formula; system; method; remark; result
gas-phase reaction NbF4(OiPr) → NbF4 + OiPr; -; PBE0-D3(BJ); not checked against measurements; "bond dissociation enthalpy at 298 K 378.0 kJ/mol; entropy of reaction, ΔS_rxn (T = 298 K, P = 1 bar) 170 J/(mol K)"
gas-phase reaction CuCp(N2) → CuCp + N2; -; ωB97M-V//PBE0-D3(BJ); "this method missed its lab check; unsure, as CCSD(T) disagrees"; "bond dissociation enthalpy at 298 K 90.8 kJ/mol; free energy change ΔG for the reaction at 298 K, 1 bar 48 kJ/mol; free energy change ΔG for the reaction at 500 K, 1 bar 18 kJ/mol; free energy change ΔG for the reaction at 700 K, 1 bar -11 kJ/mol"
the gas-phase reaction SiMe(OMe)3 → SiMe(OMe)2 + OMe; -; PBE0-D3(BJ); not checked against measurements; "bond dissociation enthalpy at 298 K 478.7 kJ/mol; entropy of reaction, ΔS_rxn (T = 298 K, P = 1 bar) 174 J/(mol K)"
gas-phase reaction HfF(OMe)3 → HfF(OMe)2 + OMe; -; CCSD(T)//PBE0-D3(BJ); not checked against measurements; bond dissociation enthalpy at 298 K 503.9 kJ/mol
gas-phase reaction ScBr3 → ScBr2 + Br; -; ωB97M(2)//PBE0-D3(BJ); not checked against measurements; bond dissociation enthalpy at 298 K 426.7 kJ/mol
the gas-phase reaction MgCp(NEt2) → MgCp + NEt2; -; ωB97M(2)//PBE0-D3(BJ); not checked against measurements; bond dissociation enthalpy at 298 K 288.1 kJ/mol
gas-phase reaction SiF3(SH) → SiF3 + SH; -; ωB97M-V//PBE0-D3(BJ); not checked against measurements; "bond dissociation enthalpy at 298 K 411.1 kJ/mol; free energy change ΔG for the reaction at 298 K, 1 bar 367 kJ/mol; free energy change ΔG for the reaction at 500 K, 1 bar 337 kJ/mol; free energy change ΔG for the reaction at 700 K, 1 bar 308 kJ/mol"
gas-phase reaction CuCl(vtms) → CuCl + SiMe3(vinyl); vtms: vinyltrimethylsilane; ωB97M-V//PBE0-D3(BJ); "this method missed its lab check; unsure, as CCSD(T) disagrees"; "bond dissociation enthalpy at 298 K 165.4 kJ/mol; free energy change ΔG for the reaction at 298 K, 1 bar 119 kJ/mol; free energy change ΔG for the reaction at 500 K, 1 bar 86 kJ/mol; free energy change ΔG for the reaction at 700 K, 1 bar 54 kJ/mol"